Calculated properties

Task: estimate the r2SCAN meta-GGA result for Ag3P11 in Cm.
Answer: ε_inf 10.5, ionic dielectric constant 0.45, refractive index n 3.25, Δn 0.131, sub-bandgap reflectance 0.280 and electronic polarizability volume 52.2 Å³ per formula unit

Task: estimate the HSE06 hybrid DFT result for C4H4O4N2 in P21/c.
Answer: ε_inf 3.10, refractive index n 1.76, Δn 0.627, sub-bandgap reflectance 0.076 and electronic polarizability volume 13.6 Å³ per formula unit

Task: estimate the r2SCAN and r2SCAN+rVV10 result for anti-K2NiF4-type Ba4Bi2O (remark: has imaginary modes).
Answer: ε_inf 8.93, refractive index n 2.99, Δn 0.158, sub-bandgap reflectance 0.249, electronic polarizability volume 44.7 Å³ per formula unit and highest infrared-active longitudinal optical mode frequency 244 1/cm

Q: What does r2SCAN meta-GGA give for In3Ta3O6(BO3)2 in P-62m (remark: has imaginary modes)?
A: The ε_inf is 5.37, the refractive index n is 2.32, the Δn is 0.054, the sub-bandgap reflectance is 0.158, the electronic polarizability volume is 37.9 Å³ per formula unit and the highest infrared-active longitudinal optical mode frequency is 1333 1/cm.

Q: What does r2SCAN meta-GGA give for La3Mo4O16F in P-1?
A: The ε_inf is 3.65, the ionic dielectric constant is 9.17, the refractive index n is 1.91, the Δn is 0.089, the sub-bandgap reflectance is 0.098 and the electronic polarizability volume is 41.6 Å³ per formula unit.

Task: estimate the r2SCAN meta-GGA result for DyMoO4Br in P-1.
Answer: ε_inf 3.78, ionic dielectric constant 7.07, refractive index n 1.94, Δn 0.106, sub-bandgap reflectance 0.103 and electronic polarizability volume 14.2 Å³ per formula unit

Task: estimate the HSE06 hybrid DFT result for MnTi2O5 in Cmcm.
Answer: ε_inf 4.81, refractive index n 2.19, Δn 0.114, sub-bandgap reflectance 0.140 and electronic polarizability volume 12.7 Å³ per formula unit

Task: estimate the r2SCAN meta-GGA result for NbO(PO4) in Pna21.
Answer: ε_inf 3.85, ionic dielectric constant 24.8, refractive index n 1.96, Δn 0.107, sub-bandgap reflectance 0.105 and electronic polarizability volume 11.8 Å³ per formula unit

Q: What does HSE06 hybrid DFT give for ZnBeSe2 in Pmn21?
A: The ε_inf is 5.83, the refractive index n is 2.41, the Δn is 0.029, the sub-bandgap reflectance is 0.172 and the electronic polarizability volume is 11.7 Å³ per formula unit.

Q: What does r2SCAN meta-GGA give for MgB4 in Pnma?
A: The ε_inf is 10.5, the ionic dielectric constant is 11.5, the refractive index n is 3.25, the Δn is 0.568, the sub-bandgap reflectance is 0.280 and the electronic polarizability volume is 8.07 Å³ per formula unit.

Q: What does HSE06 hybrid DFT give for InGeS3 in P-31m?
A: The ε_inf is 6.26, the refractive index n is 2.50, the Δn is 0.510, the sub-bandgap reflectance is 0.184 and the electronic polarizability volume is 17.1 Å³ per formula unit.

Q: What does r2SCAN and HSE06 give for Mg2MnN2 in C2/m?
A: The ε_inf is 11.8, the ionic dielectric constant is 8.90, the refractive index n is 3.43, the Δn is 1.172, the sub-bandgap reflectance is 0.301 and the electronic polarizability volume is 11.1 Å³ per formula unit.

Q: What does r2SCAN meta-GGA give for Ba3SrP2N6 in P-3m1 (remark: has imaginary modes)?
A: The ε_inf is 4.43, the refractive index n is 2.10, the Δn is 0.241, the sub-bandgap reflectance is 0.127, the electronic polarizability volume is 29.6 Å³ per formula unit and the highest infrared-active longitudinal optical mode frequency is 1147 1/cm.

Task: estimate the r2SCAN meta-GGA result for C in Fd-3m.
Answer: ε_inf 5.78, ionic dielectric constant 0.00, refractive index n 2.40, Δn 0.000, sub-bandgap reflectance 0.170 and electronic polarizability volume 0.83 Å³ per formula unit
Experiment gives it an electronic permittivity of 5.66 (diamond) and a refractive index of 2.417 (diamond, average index). Experiment gives C (graphite, P63/mmc) a size of the birefringence of 0.5 (single crystal).

Task: estimate the HSE06 hybrid DFT result for AuSbF6 in Fm-3m.
Answer: ε_inf 2.13, refractive index n 1.46, Δn 0.000, sub-bandgap reflectance 0.035 and electronic polarizability volume 10.9 Å³ per formula unit

Q: What does HSE06 hybrid DFT give for α-Gd2NCl3?
A: The ε_inf is 3.95, the refractive index n is 1.99, the Δn is 0.087, the sub-bandgap reflectance is 0.109 and the electronic polarizability volume is 16.0 Å³ per formula unit.